rutile SnO2 in P42/mnm, vacancy of O, charge +1, spin 1/2, about C2v symmetry, nucleus: Sn with 5 O at 1.98 to 2.04 Å, 3.98 Å from the atom with the most spin by r2SCAN on HSE06 geometries -> Voronoi atomic spin population ρ 0.095 electrons
gas-phase dissociation RuCp(SiH3)(CO) → Ru(SiH3)(CO) + Cp by r2SCAN-D4//ωB97X-D3(BJ) (remark: not checked against measurements) -> bond cleavage energy at 0 K 4.12 eV
β-Si3N4(0001) with 6.0 NH2 and 6.0 NH per nm², Ta atom (in C6H20N4Ta; bonded to 4 N, and to N of the surface) of the adsorbed product of the step N-Ta(NMe2)4* + NH3 → N-Ta(NH2)(NMe2)3* + HNMe2 (earlier: Ta(NMe2)5 binds at N-H and loses NMe2 as HNMe2), coverage 0.67 per nm² by HSE06 ΔSCF on r2SCAN+rVV10 geometries (remark: its lab check passed, but had no case like this; its calibration, in a metal, may not carry over; the product may have lower forms; less sure for a transition metal in a compound) -> Ta 4f7/2 XPS binding energy referred to the vacuum level of the surface before adsorption and calibrated to a single measured peak 28.65 eV
H3PO4-promoted Si–N hydrolysis of the silicon nitride model cluster Si(NH2)F2-NH2 in water, 1 M etchant, 3 more waters treated explicitly, associative channel by r2SCAN-D4/SMD//B3LYP-D4 (remark: this method missed its lab check) -> Gibbs energy of the seventh transition state relative to the separated reactants (Si-N breaks, 25 °C) -35.5 kJ/mol, Gibbs energy ΔG of the post-reactive complex relative to the reactants at infinite separation (25 °C) -103.1 kJ/mol
the gas-phase dissociation MoO(OH)2⁺ → MoO(OH)⁺ + OH by ωB97M-V//ωB97X-D3(BJ) (remark: not checked against measurements) -> 0 K dissociation energy 4.25 eV
the gas-phase ligand exchange Pt(CH3)2(cod) + AlCl3 → Pt(CH3)(cod)Cl + Al(CH3)Cl2, cod: 1,5-cyclooctadiene by transition-state theory with Eckart tunneling on r2SCAN-D4//ωB97X-D3(BJ) (remark: not checked against measurements; part of the path wasn't followed, so the barrier may be higher; overstated, as the saddle lies below the reactants) -> common logarithm of the high-pressure limiting rate coefficient in cm³ molecule⁻¹ s⁻¹ at 100 °C -10.8, common logarithm of the high-pressure limiting rate coefficient in cm³ molecule⁻¹ s⁻¹ at 200 °C -10.5, common logarithm of the high-pressure limiting rate coefficient in cm³ molecule⁻¹ s⁻¹ at 300 °C -10.9, common logarithm of the high-pressure limiting rate coefficient in cm³ molecule⁻¹ s⁻¹ at 400 °C -11.6
α-gallium oxide, arsenic interstitial (As_i) by DD-RSH-CAM (remark: a lower state may be missing; a charge may not be stable; a further charge may be stable; this method missed its lab check) -> minimum stable charge state -1 e
gaseous RuMe3⁺, triplet, cation of: trimethylruthenium by ωB97X-D3(BJ) -> zero-point vibrational energy 2.898 eV
Si(100)-2×1:H, with a single H on every dimer atom, reaction Si-H* + RuCpEt(CO)2 → Si-RuEt(CO)2* + CpH (RuCpEt(CO)2 = dicarbonyl(cyclopentadienyl)(ethyl)ruthenium), A = 1.18 nm², P = 10 Pa by transition-state theory on rev-vdW-DF2//r2SCAN+rVV10 (remark: this method missed its lab check on sticking probabilities) -> common logarithm of the net per-site reaction rate in s⁻¹ at 150 °C, competition from other reactions ignored -15.8, common logarithm of the net per-site reaction rate in s⁻¹ at 250 °C, competition from other reactions ignored -12.8, common logarithm of the net per-site reaction rate in s⁻¹ at 350 °C, competition from other reactions ignored -10.8, common logarithm of the net per-site reaction rate in s⁻¹ at 450 °C, competition from other reactions ignored -9.3
wurtzite AlN with Ca on 25% of the cation sites and Ta on 12.5% of the cation sites, stress-free, one quasi-random Al30Ca12Ta6N48 cell by DFT-PBEsol (remark: the same calculation in r2SCAN+rVV10 missed its lab check) -> electromechanical coupling coefficient k_t² 23.4 %
O vacancy with 2 N in place of 2 O beside it near the interface of amorphous Al2O3 on amorphous InGaZnO4, 1.2 Å into the a-Al2O3 from interface 1 by HISS (remark: one site in one model; the defect moves or rebonds away from this site; includes a wider rearrangement of the stack; the same calculation in HSE06 missed its lab check) -> ε(+3/0) − E_VBM, a-InGaZnO4 2.12 eV
dissociative ionization of gaseous NiCl(NH2) into Ni(NH2) + Cl⁺ + 2 e⁻ by electron impact by CCSD(T)//ωB97X-D3(BJ) (remark: not checked against measurements; spin-contaminated) -> thermochemical threshold at 0 K 17.10 eV
α-cristobalite SiO2(101) with 4.9 single silanols per nm², band of the O-H stretch of OH bonded to Si (3 modes per cell) at the reacting site before the step O-H* + MoOCl4 → O-MoOCl3* + HCl, 1.6 nm² cell by r2SCAN+rVV10 (remark: not checked against measurements) -> IR intensity per cell with the field normal to the surface 11 km/mol
gaseous AsO2(OH), name: hydroxodioxoarsenic by ωB97X-D3(BJ) -> min. As-O distance (centre to ligand) 1.595 Å, longest As–O distance from the central atom to a ligand 1.728 Å, θ_min(O–As–O) 112 degrees, max. bond angle O-As-O 136 degrees
gaseous SeH(SiH3)⁺, doublet, cation of: hydrido(silyl)selenium by ωB97X-D3(BJ) -> central atom–ligand distance d(Se–H) 1.474 Å, r(Se-Si) 2.395 Å, ∠H–Se–Si 94 degrees
the gas-phase dissociation MoO2(OH)⁺ → MoO(OH)⁺ + O by ωB97M-V//ωB97X-D3(BJ) (remark: not checked against measurements; unsure, as CCSD(T) disagrees) -> 0 K dissociation energy 4.96 eV
monoclinic hafnium oxide, tin at the hafnium position adjacent to the oxygen vacancy (Sn_Hf–V_O), at the O site with 3 Hf neighbors (average distance 2.08 Å), spin moment 0 μB in the +2 charge state and 1 μB in the +1 charge state, with the +1 charge state in a metastable structure by DFT-HSE06 (remark: one charge is never the lowest (negative U); such values missed their lab check) -> emission FWHM at 0 K for electron capture in charge state +2 0.49 eV
gaseous SiMe(OH)2, name: dihydroxo(methyl)silicon by ωB97M-V//ωB97X-D3(BJ) -> cation energy change on optimisation from the neutral molecule's geometry -1.38 eV, energy of the optimised anion relative to the vertically formed anion -0.60 eV
gaseous TiMeF3⁻, doublet, anion of: trifluoro(methyl)titanium by ωB97X-D3(BJ) -> Hirshfeld atomic charge of Ti 0.42 e, Hirshfeld charge of the methyl ligand -0.34 e, minimum Hirshfeld atomic charge q(F) -0.37 e, max. Hirshfeld charge on one F atom -0.35 e, unpaired spin population on titanium from Hirshfeld analysis 0.91, Hirshfeld spin population of the methyl group 0.02
bare Cu(111) versus methylated amorphous SiO2 (a model of SiOCH), with 2.8 Si-CH3 and 1.4 OH per nm², initial uptake of HfCl4 with no inhibitor, precursor at 10 Pa by transition-state theory on r2SCAN+rVV10 (no better than guessing on published processes) (remark: this method missed its lab check on sticking probabilities; first steps on ideal surfaces, not a film's selectivity; one patch of a glass that a learned potential made; the limits are for a further step that takes 1 s or no time; the slab may have a lower form; this approach missed its lab check on selectivity) -> lower limit of log10 of the uptake-rate ratio Cu(111)/SiOCH at 150 °C -2.3, lower limit of log10 of the uptake-rate ratio Cu(111)/SiOCH at 250 °C -4.2, lower limit of log10 of the uptake-rate ratio Cu(111)/SiOCH at 350 °C -5.4, upper limit of log10(R_Cu(111)/R_SiOCH) for uptake at 150 °C 0.7, upper limit of log10(R_Cu(111)/R_SiOCH) for uptake at 250 °C 1.4, upper limit of log10(R_Cu(111)/R_SiOCH) for uptake at 350 °C 1.8
gas-phase dissociation BMe3(PH3)⁺ → BMe3⁺ + PH3 by ωB97M-V//ωB97X-D3(BJ) (remark: not checked against measurements) -> 0 K dissociation energy 1.06 eV
PH3 adsorbed on amorphous Al2O3 with 7.2 OH per nm², coverage 0.90 per nm², intact by r2SCAN+rVV10 (remark: not checked against measurements; one small patch, and a learned potential made the glass; the surface is metastable, as it has a lower form) -> adsorption energy E_ads (negative = exothermic) -0.50 eV
Ta(HBr)(NH)Br on N-terminated ε-TaN(10-11) by RPBE//rev-vdW-DF2 (remark: the same calculation in rev-vdW-DF2 missed its lab check) -> formation energy relative to Ta(s), HBr(g), NH3(g) and H2(g) -2.52 eV
tungsten vacancy on the (211) face of body-centered cubic tungsten, unreconstructed by RPBE (remark: the same calculation in r2SCAN missed its lab check on pure metals' adatoms) -> migration energy barrier in the [-111] direction 1.31 eV, E_act for diffusion along [-111] (formation energy + hopping barrier) 2.44 eV, diffusion barrier Em perpendicular to [-111] 2.13 eV, E_f + Em for diffusion perpendicular to [-111] 3.26 eV
reaction RhCp(CO)2* → Rh(cyclo[CCHCHCHCH])(CO)2* + H* on Rh(111) by harmonic transition-state theory on r2SCAN+rVV10//rev-vdW-DF2 (remark: the same calculation in rev-vdW-DF2 missed its lab check on barriers; it probably has a faster way to split; the slab's lower magnetic state isn't used) -> log₁₀ of the forward rate constant kf (s⁻¹) at 200 °C 9.7, log₁₀ of the forward rate constant kf (s⁻¹) at 300 °C 10.2, log₁₀ of the forward rate constant kf (s⁻¹) at 400 °C 10.5, log10 of the reactive sticking probability at 300 °C 0.0
clean Ru(0001), reaction Ru(EtCp)2 → C14H17Ru* + H* (by C-H scission; Ru(EtCp)2 = bis(ethylcyclopentadienyl)ruthenium) at a full inhibitor layer of diethyl sulfide (bound by Et2S → C2H5S* + C2H5*; 2.5 per nm²), A = 1.57 nm², P = 10 Pa by transition-state theory on optB88-vdW//r2SCAN+rVV10 (remark: not checked against measurements; an unconfirmed saddle; assumes that the H is carried off; the inhibitors move aside, over an unknown barrier; with estimated vibrations) -> common logarithm of the net per-site reaction rate in s⁻¹ at 150 °C, competition from other reactions ignored -4.2, common logarithm of the net per-site reaction rate in s⁻¹ at 250 °C, competition from other reactions ignored -3.8, common logarithm of the net per-site reaction rate in s⁻¹ at 350 °C, competition from other reactions ignored -3.4
wurtzite AlN in P63mc, Bi on Al's site, charge +2, no free-carrier scattering, 1e20 defects/cm³, averaged over directions by PBEsol (partly with r2SCAN force constants) + T-matrix and Boltzmann transport (remark: the same calculation in r2SCAN missed its lab check on dopants that give free carriers; the defect's scattering is probably a little low; from a small supercell, whose images affect the defect strongly) -> lattice thermal conductivity κL at 300 K including only the force-constant perturbation of the defect 198 W m⁻¹ K⁻¹
palladium silicide (Pd2Si) in P-62m, #189, hydrogen interstitial (H_i), H at its most stable position, relative to H2 gas by r2SCAN+rVV10 on rescaled r2SCAN geometries (remark: not checked against measurements) -> dissolution energy neglecting zero-point vibrations 0.69 eV, solution energy including r2SCAN zero-point energy 0.70 eV
H atom elimination from IrH(CO)4 upon gas-phase electron capture to leave the Ir(CO)4⁻ anion by B2GP-PLYP-D3(BJ)//ωB97X-D3(BJ) (remark: not checked against measurements) -> thermochemical threshold at 0 K -0.05 eV
interstitial H in amorphous In-Ga-O with an In/Ga atomic ratio of 3/1, model 8 (180 atoms/cell) by DFT-HSE06 (remark: a learned potential made the glass; not checked against measurements; the RPA puts such levels lower in energy) -> energy below the CB edge at which the formation energies of the most stable +1 site and the most stable -1 site cross (hydride only for charge -1) -1.44 eV, depth of the thermodynamic transition level ε(+1/-1) below the CBM, using the most stable site for each charge -0.81 eV
carbon (C) in Fd-3m, #227, tellurium substitutional (Te_C), 1×10²⁰ cm⁻³ of defects in the +2 charge state, neglecting phonon-carrier scattering by HSE06 (partly with r2SCAN force constants) + T-matrix and Boltzmann transport (remark: the same calculation in r2SCAN missed its lab check on dopants that give free carriers; from a small supercell, whose images affect the defect strongly) -> average phonon-defect scattering rate at 4 THz due to the mass difference only 7.1 ns⁻¹, average phonon-defect scattering rate at 6 THz due to the mass difference only 140 ns⁻¹, average phonon-defect scattering rate at 8 THz due to the mass difference only 890 ns⁻¹, average phonon-defect scattering rate at 12 THz due to the mass difference only 100 ns⁻¹, average phonon-defect scattering rate at 16 THz due to the mass difference only 60 ns⁻¹, average phonon-defect scattering rate at 24 THz due to the mass difference only 75 ns⁻¹
gas-phase reaction Pt(CO)3(NH3) → Pt(CO)3 + NH3 by r2SCAN-D4//PBE0-D3(BJ) (remark: not checked against measurements) -> DH_298 (bond dissociation enthalpy) 25.5 kJ/mol